α-Ti, vacancy-mediated Mn diffusion on the Ti sublattice, path: the lowest for long-range travel within one plane by GGA-PBEsol (remark: a rival form or path lies close; it may have changed its form; this method missed its lab check) → hopping barrier for (001) biaxial strain of +2% 0.512 eV